First-principles data

With PBEsol+DMFT, we obtain for Mn3N2 in I4/mmm (remark: not the ground state) a largest lasting moment of a d shell in the paramagnet of 3.714 μB and a largest instantaneous moment of a d shell of 3.887 μB.

Calculations on AgNiI4 in C2, no. 5 with PBEsol+DMFT yield a largest lasting moment of a d shell in the paramagnet of 0.456 μB, a largest instantaneous moment of a d shell of 1.052 μB and a mass enhancement of the quasiparticles of 1.395.

With PBEsol+DMFT, we obtain for Na2MnSnSe4 in I-4, no. 82 (+2.4% strain applied along the [001] axis) a largest lasting moment of a d shell in the paramagnet of 4.740 μB and a largest instantaneous moment of a d shell of 4.768 μB.

Calculations on CoCuSn in I4mm, no. 107 (at 8 GPa) with PBEsol+DMFT yield a largest lasting moment of a d shell in the paramagnet of 0.435 μB, a largest instantaneous moment of a d shell of 1.381 μB and a mass enhancement of the quasiparticles of 1.814.

With PBEsol+DMFT, we obtain for Co2Ge in Pnma (+1.6% uniaxial strain along [010], other dimensions held) a largest lasting moment of a d shell in the paramagnet of 0.373 μB, a largest instantaneous moment of a d shell of 1.446 μB and a mass enhancement of the quasiparticles of 1.695.

Calculations on Co3Cu in P63/mmc, no. 194 with PBEsol+DMFT yield a largest lasting moment of a d shell in the paramagnet of 0.985 μB, a largest instantaneous moment of a d shell of 1.645 μB and a mass enhancement of the quasiparticles of 2.891.

Calculations on Nb4Re in I4/m, no. 87 with PBEsol+DMFT yield a largest lasting moment of a d shell in the paramagnet of 0.081 μB, a largest instantaneous moment of a d shell of 1.726 μB and a mass enhancement of the quasiparticles of 1.088.

Calculations on KNi2Te2 in I4/mmm, no. 139 with PBEsol+DMFT yield a largest lasting moment of a d shell in the paramagnet of 0.192 μB, a largest instantaneous moment of a d shell of 1.003 μB and a mass enhancement of the quasiparticles of 1.622.

Calculations on Ni5GaSe2 in I4/mmm, no. 139 (-3% (001) biaxial strain, out-of-plane dimension fixed) with PBEsol+DMFT yield a largest lasting moment of a d shell in the paramagnet of 0.070 μB, a largest instantaneous moment of a d shell of 1.021 μB and a mass enhancement of the quasiparticles of 1.374.

With PBEsol+DMFT, we obtain for FeCo2Sn in P4/mmm (-1.6% biaxial strain in the (001) plane) a largest lasting moment of a d shell in the paramagnet of 2.489 μB and a largest instantaneous moment of a d shell of 2.696 μB.

With PBEsol+DMFT, we obtain for MnTeS2 in R-3m, no. 166 ((0001) biaxial strain, ε = -2%) a largest lasting moment of a d shell in the paramagnet of 2.120 μB and a largest instantaneous moment of a d shell of 2.601 μB.

With PBEsol+DMFT, we obtain for Co2CuIn2 in I4/mmm, no. 139 (-2.4% strain applied along the [100] axis) a largest lasting moment of a d shell in the paramagnet of 0.969 μB, a largest instantaneous moment of a d shell of 1.607 μB and a mass enhancement of the quasiparticles of 2.979.

With PBEsol+DMFT, we obtain for WCoCu in I4mm a largest lasting moment of a d shell in the paramagnet of 0.266 μB, a largest instantaneous moment of a d shell of 1.464 μB and a mass enhancement of the quasiparticles of 1.190.

With PBEsol+DMFT, we obtain for Co3Pt2 in P-3m1, no. 164 ((0001) biaxial strain, ε = +0.75%) a largest lasting moment of a d shell in the paramagnet of 1.198 μB, a largest instantaneous moment of a d shell of 1.766 μB and a mass enhancement of the quasiparticles of 2.434.

With PBEsol+DMFT, we obtain for ErCoC in P42/mmc, no. 131 (+1.6% strain along [100], no Poisson relaxation) a largest lasting moment of a d shell in the paramagnet of 0.664 μB, a largest instantaneous moment of a d shell of 1.556 μB and a mass enhancement of the quasiparticles of 2.186.

Calculations on La2NiTiO6 in R-3, no. 148 with PBEsol+DMFT (remark: not the ground state) yield a largest lasting moment of a d shell in the paramagnet of 1.842 μB and a largest instantaneous moment of a d shell of 1.892 μB.

With PBEsol+DMFT, we obtain for BaTi4O9 in Pmmn, no. 59 a largest lasting moment of a d shell in the paramagnet of 0.018 μB and a largest instantaneous moment of a d shell of 1.185 μB.

Calculations on SnMoSSe3 in Pm, no. 6 with PBEsol+DMFT yield a largest lasting moment of a d shell in the paramagnet of 0.373 μB, a largest instantaneous moment of a d shell of 1.873 μB and a mass enhancement of the quasiparticles of 1.222.

Calculations on Ti2VTe4 in P-1, no. 2 ((001) biaxial strain, ε = +2.4%) with PBEsol+DMFT yield a largest lasting moment of a d shell in the paramagnet of 2.523 μB and a largest instantaneous moment of a d shell of 2.858 μB.

With PBEsol+DMFT, we obtain for Mo2Sb3 in R-3c a largest lasting moment of a d shell in the paramagnet of 0.278 μB, a largest instantaneous moment of a d shell of 1.801 μB and a mass enhancement of the quasiparticles of 1.209.

Calculations on Ni2In3 in P-3m1, no. 164 with PBEsol+DMFT yield a largest lasting moment of a d shell in the paramagnet of 0.037 μB, a largest instantaneous moment of a d shell of 0.953 μB and a mass enhancement of the quasiparticles of 1.214.

Calculations on FePO4 in C2 with PBEsol+DMFT yield a largest lasting moment of a d shell in the paramagnet of 4.704 μB and a largest instantaneous moment of a d shell of 4.731 μB.

Calculations on CrNi6Sn in P4/mmm, no. 123 (+2% strain along [001], no Poisson relaxation) with PBEsol+DMFT yield a largest lasting moment of a d shell in the paramagnet of 2.291 μB and a largest instantaneous moment of a d shell of 2.936 μB.

With PBEsol+DMFT, we obtain for MoSi3C4 in Amm2, no. 38 (at 6 GPa) a largest lasting moment of a d shell in the paramagnet of 0.313 μB, a largest instantaneous moment of a d shell of 1.780 μB and a mass enhancement of the quasiparticles of 1.217.